Task: estimate the DFT (r2SCAN) result for Ba2OBr2 (space group Ibam, orthorhombic).
Answer: formation energy per atom -2.73 eV/atom